First-principles data

pyrite-type MgTe₂ in Pa-3; DFT-PBEsol; harmonic average of the effective mass of holes over crystal directions 0.590 m₀
LaYNb2O8 in P2; DFT-PBEsol; harmonic average of the effective mass of holes over crystal directions 1.855 m₀
MgCdZn2SeTe3 in Pm; DFT-PBE; harmonic average of the effective mass of holes over crystal directions 0.494 m₀; Voigt–Reuss–Hill shear modulus 17.31 GPa; aggregate Young's modulus Y (VRH) 45.54 GPa; largest normal-mode wavenumber at the simulation cell's Brillouin-zone center 275.7 cm^-1; formation energy referenced to the Pmm2 phases of Cd₂Zn₂SeTe₃ and Mg₂Zn₂SeTe₃ 0.408 meV atom⁻¹
BaCaSn2O6 in Fm-3m; DFT-r2SCAN (remark: doubtful); harmonic average of the effective mass of holes over crystal directions 1.036 m₀